Crystal	Space group	System	Theory	Remark	Result
reaction MoHCp2* → MoCp2* + H* on Si-terminated hexagonal MoSi2(10-11)	-	-	optB88-vdW//rev-vdW-DF2	the same calculation in rev-vdW-DF2 missed its lab check; the surface itself rearranges	activation barrier from the adsorbed reactant 0.33 eV
single Ni impurity atom in glassy SiOₓ with x = 1.75	-	for q = 0, averaged over cells with only the lowest-energy site of each counted	DD-PBE0 on r2SCAN geometries	not checked against measurements; the glass is a bond-switching model	solution energy (against a free Ni atom) -0.32 eV
Br/m-ZrO2(-111) (bare surface)	-	adsorbate density 0.75 nm^-2	HSE06-D3//r2SCAN+rVV10	not checked against measurements	adsorption energy (negative if bound) -1.25 eV; adsorption energy (against half a free Br2 molecule) -0.10 eV
Cl_O defect in a-In-Zn-O (In/Zn = 1/5)	-	O site with original O–Zn bond lengths of 1.96, 1.99, 2.01 and 2.09 Å, E_F at the CBM, referenced to ½Cl2 and ½O2	HISS	a learned potential made the glass; not checked against measurements; one site in one model	formation energy (charge +1) 1.33 eV
zinc-blende GaAs	F-43m	Sn on Ga's site next to Zn on Ga's site, charge 0	r2SCAN	such values missed their lab check; one k-point can split like atoms by about 0.3 eV	initial-state As 3d binding-energy shift from the perfect crystal (one atom 1.5 Å from the defect's centre) 0.00 eV; initial-state As 3d binding-energy shift from the perfect crystal (mean over 2 atoms 3.1 Å from the defect's centre) -0.32 eV; initial-state As 3d binding-energy shift from the perfect crystal (mean over 2 atoms 3.3 Å from the defect's centre) 0.28 eV; initial-state As 3d binding-energy shift from the perfect crystal (one atom 4.2 Å from the defect's centre) -0.35 eV; initial-state As 3d binding-energy shift from the perfect crystal (one atom 4.4 Å from the defect's centre) 0.30 eV
Ge4SeS3	P-1	Si substituting for Se, chemically ordered alloy	DD-RSH-CAM	not converged with the cell's size; a charge may not be stable	zero phonon line (electron capture at charge -1) 0.89 eV; relaxation energy (electron capture at charge -1) 0.24 eV; mean phonon energy (electron capture at charge -1) 27 meV; lower bound on the Huang Rhys factor (electron capture at charge -1) 8.7; classical barrier to nonradiative capture (electron capture at charge -1) 0.45 eV; emission peak if radiative (electron capture at charge -1) 0.65 eV
oxygen vacancy near the GeO2/Ge(001) interface	-	2.7 Å from interface 1 in a-GeO2, coordinated by 2 Ge	HSE06	one site in one model; one charge is only metastable; includes a wider rearrangement of the stack; its rebonding leaves an atom further out short of a bond; not converged with the cell's size; this method missed its lab check	transition level above valence band of Ge (0/-2) 0.68 eV; transition level below conduction band of Ge (0/-2) -0.01 eV; transition level above valence band of amorphous GeO2 (0/-2) 4.15 eV; transition level below conduction band of amorphous GeO2 (0/-2) 1.04 eV
Pd2Si (palladium silicide)	P-62m	Au substituting for Pd, lowest-energy inequivalent site, rich limits bounded by the elemental phases or spontaneous vacancy formation, competing compounds not considered	r2SCAN	not checked against measurements	solution energy (Pd-rich, Au from bulk Au) 0.96 eV; solution energy (Si-rich, Au from bulk Au) -0.08 eV
amorphous gallium-zinc oxide (5:1 Ga:Zn)	-	O atom (neighbours Ga at 1.80 Å (which has 3 O), Ga at 1.82 Å (4 O); 3.53 Å from the defect) at an O vacancy holding one H (charge 0; as H on metal; the missing O was bonded to 3 Ga; nearest metals Ga at 1.8 Å, Ga at 1.9 Å, Ga at 2.5 Å, Ga at 3.0 Å and Zn at 3.0 Å)	LAK on r2SCAN geometries	not checked against measurements; a learned potential made the glass; this form is never the stable one in HSE06	isotropic ¹⁷O hyperfine coupling -46.7 MHz; principal ¹⁷O hyperfine value (smallest in size) -19.9 MHz; principal ¹⁷O hyperfine value (middle in size) -20.8 MHz; principal ¹⁷O hyperfine value (largest in size) -99.6 MHz
gas-phase dissociative electron attachment e⁻ + SbMe2(OSiMe3) → SbMe(OSiMe3)⁻ + CH3	-	-	ωB97M-V//ωB97X-D3(BJ)	not checked against measurements	thermochemical threshold energy at 0 K 1.39 eV
(0001) surface of β-Si3N4 with OH and NH coverages of 6.0 and 6.0 nm⁻²	-	surface N atom (bonded to 2 H and 2 Si; donating an H bond to Cl, donating 2 H bonds to O; 1.3 Å below the adsorbate-free surface's top heavy atom) beside intact adsorbed TaCl5, 0.67 nm⁻² coverage	r2SCAN+rVV10	the surface is metastable, as it has a lower form; a bond of the surface opens	shortest bond length N-H 1.03 Å; longest bond length N-H 1.04 Å; shortest bond length N-Si 1.82 Å; longest bond length N-Si 1.84 Å; shortest hydrogen-bond length from H to its acceptor (donated to O) 1.79 Å; hydrogen-bond length from H to its acceptor (donated to Cl) 2.56 Å
TaC (tantalum monocarbide)	Fm-3m	Ga interstitial migration	RPBE on r2SCAN geometries	not checked against measurements	migration barrier (in all three dimensions) 2.62 eV; solution energy at the highest saddle (against bulk Ga) 11.37 eV; energy of the true interstitial above the lowest form, where it takes a host atom's site 0.51 eV; migration barrier as a true interstitial, never resting on a host atom's site 2.11 eV